DFT results

With r²SCAN, we obtain for half-Heusler ErAuSn in F-43m, No. 216 a bulk modulus of 94 GPa. Calculations on SrCaIrAl in R3m with r2SCAN+rVV10 yield a plasma frequency of 3.29 eV, a rms Fermi velocity of 4.61 ×10⁵ m/s, a resistivity times mean free path of 22.6 ×10⁻¹⁶ Ω m², a lowest plasma frequency of 3.16 eV, a highest plasma frequency of 3.36 eV and a resistivity times mean free path along best axis of 22.3 ×10⁻¹⁶ Ω m². With r2SCAN+rVV10, we obtain for Cs3Cd2GeCl9 in P-3m1, No. 164 a calculated least direct gap of 3.01 eV. With HSE06, we obtain for Rb6ZnBr8 in R-3, No. 148 a calculated least direct gap of 4.71 eV, a calculated band gap with spin-orbit coupling of 4.53 eV and a calculated least direct gap with spin-orbit coupling of 4.53 eV. Calculations on CeNpS4 in P4/mmm with r²SCAN yield an electrons per atom (filled shells, S 3p) of 4.4 and a band centre from the valence band top (filled shells, S 3p) of -2.01 eV. With r²SCAN, we obtain for YFeCo2 in R-3m, No. 166 a volume of 15 Å³ per atom. With HSE06, we obtain for MnSn2F6 in C2/c, No. 15 a sizes of the largest moments within atomic spheres (Mn) of 4.20 μB. With r²SCAN, we obtain for Pt2B in Pnnm a plasma frequency of 5.85 eV, a rms Fermi velocity of 9.12 ×10⁵ m/s, a resistivity times mean free path of 13.2 ×10⁻¹⁶ Ω m², a lowest plasma frequency of 4.88 eV, a highest plasma frequency of 6.88 eV and a resistivity times mean free path along best axis of 9.53 ×10⁻¹⁶ Ω m². With r²SCAN, we obtain for Sc8PTe3Se3 in R-3m, No. 166 a field gradient Vzz (P) of -0.16 ×10²¹ V/m², a field gradient's asymmetry (P) of 0.00, a field gradient Vzz (Te) of 4.66 ×10²¹ V/m², a field gradient's asymmetry (Te) of 0.30, a field gradient Vzz (Se) of -1.62 ×10²¹ V/m² and a field gradient's asymmetry (Se) of 0.08. Calculations on RaO in Fm-3m, No. 225 with r2SCAN + spin-orbit coupling yield a valence spin splitting of 0.00 meV, a valence spin splitting coefficient α of 0.00 eV Å, a conduction spin splitting of 0.00 meV and a conduction spin splitting coefficient α of 0.00 eV Å. With r²SCAN, we obtain for Ba2ZnAl4Si3 in P-4m2, No. 115 an interband ε2 (0.5 eV) of 33, an interband ε2 (0.75 eV) of 31, an interband ε2 (1 eV) of 29, an interband ε2 (1.25 eV) of 28, an interband ε2 (1.5 eV) of 24 and an interband ε2 (2 eV) of 21. With r²SCAN, we obtain for BiAlS2 in P2/c a shear modulus of 26.2 GPa, a Young's modulus of 70.6 GPa, a Poisson ratio of 0.35, a density of 5.65 g/cm³, a hydrostatic bulk modulus of 75.6 GPa and a universal anisotropy index of 9.0. Calculations on Cs3KSb2O5 in Cm, No. 8 with r2SCAN+rVV10 yield a nearest neighbours (Sb–O) of 1.91 Å, a nearest neighbours (K–O) of 2.71 Å and a nearest neighbours (Cs–O) of 2.88 Å. With r2SCAN+rVV10, we obtain for Tl3PaSb3S8 in R-3m, No. 166 a nearest neighbours (Pa–S) of 2.73 Å, a nearest neighbours (Sb–S) of 2.75 Å and a nearest neighbours (Tl–S) of 3.17 Å. With r2SCAN shifted to the HSE06 gap, we obtain for Ba2RhOF6 in Cc, No. 9 a refractive index at long wavelengths of 2.36, an electronic permittivity of 5.55, a birefringence at long wavelengths of 1.627, a birefringence at 589 nm of 0.297, an onset of direct absorption at 1 per μm of 1.83 eV and a calculated onset above band gap of 0.00 eV. Calculations on KNpGeO5 in C2/c, No. 15 with r²SCAN yield an energy of formation of -2.5 eV per atom. Calculations on Na3TcCl7 in Cm, No. 8 with r2SCAN+rVV10 yield an energy of formation of -1.6 eV per atom. With r²SCAN, we obtain for BaNi2Zn9 in I41/amd, No. 141 a reflectance (450 nm) of 60 %, a reflectance (550 nm) of 61 %, a reflectance (633 nm) of 60 % and a reflectance (650 nm) of 60 %. With r2SCAN+rVV10, we obtain for Dy6FeTe2 in P-62m, No. 189 a colour CIELAB (L*) of 75, a colour CIELAB (a*) of -5, a colour CIELAB (b*) of 9 and a colour CIELAB (C*) of 10. Calculations on CsInO2 in I-42d, No. 122 with r²SCAN yield a distance to the next valence band of 0.10 eV. Calculations on Mg4VO5 in I4/m, No. 87 with r2SCAN+U shifted to the HSE06 gap yield an onset of direct absorption at 1 per μm of 4.80 eV, a calculated onset above band gap of 1.55 eV, an onset of direct absorption at 10 per μm of 5.09 eV, a direct absorption at 589 nm of 0.00 per μm and an efficiency of an ideal solar cell 0.5 μm thick by direct absorption of 0.1 %. With r2SCAN+rVV10, we obtain for P2S3 in P21/c an electrons per atom (filled shells, P 3p) of 2.9, an electrons per atom (filled shells, S 3p) of 4.3 and a band centre from the valence band top (filled shells, S 3p) of -2.97 eV. Calculations on Ba2SiS4 in P21/c, No. 14 with r2SCAN+rVV10 yield an energy of formation of -1.9 eV per atom. Calculations on CoNiPd2 in P-1, No. 2 with r²SCAN yield an energy of formation of 0.0 eV per atom. With r²SCAN, we obtain for CaZr4Pd5 in P4/mmm a states at the Fermi level per eV per atom of its element (Ca 3d) of 0.35, a states at the Fermi level per eV per atom of its element (Zr 4d) of 1.22 and a states at the Fermi level per eV per atom of its element (Pd 4d) of 0.24. Calculations on RhHg2 in P4/mmm, No. 123 with r²SCAN yield a reflectance (450 nm) of 33 %, a reflectance (550 nm) of 40 %, a reflectance (633 nm) of 49 % and a reflectance (650 nm) of 51 %. With r2SCAN+rVV10, we obtain for uzonite (As4S5) an elastic constant (C44) of 11.2 GPa, an elastic constant (C55) of 12.6 GPa, an elastic constant (C66) of 8.9 GPa, an elastic constant (C15) of -0.9 GPa, an elastic constant (C25) of 1.9 GPa and an elastic constant (C35) of -1.9 GPa. With r²SCAN, we obtain for Fe13Si2 in P-1 a net moment of 2.2 μB per atom. With r2SCAN+rVV10, we obtain for AgSn2Te4 in R-3m, No. 166 a resistivity times mean free path along worst axis of 59.2 ×10⁻¹⁶ Ω m². Calculations on Y4Rh7As6 in Im-3m, No. 229 with r²SCAN yield an interband ε2 (0.5 eV) of 36, an interband ε2 (0.75 eV) of 40, an interband ε2 (1 eV) of 36, an interband ε2 (1.25 eV) of 28, an interband ε2 (1.5 eV) of 22 and an interband ε2 (2 eV) of 21. With r²SCAN, we obtain for LaTa2Ru3 in P4/mmm, No. 123 a unscreened plasma energy of free electrons of 4.50 eV, a least unscreened plasma energy over polarisations of 4.13 eV, a lowest plasmon of 12.29 eV, a sunlight absorbed by an opaque piece of 43 %, a daylight through a 10 nm film of 16 % and a width of hyperbolic range of 0.00 eV. Calculations on RbBa2V2F11 in I4/mmm, No. 139 with r2SCAN+U yield an electron density of states mass of 15 m_e, an effective density of conduction states at 300 K of 1.5e+21 per cm³, a distance to the next conduction band of its spin of 1.23 eV, a hole density of states mass of 49 m_e, an effective density of valence states at 300 K of 8.7e+21 per cm³ and a distance to the next valence band of its spin of 0.00 eV.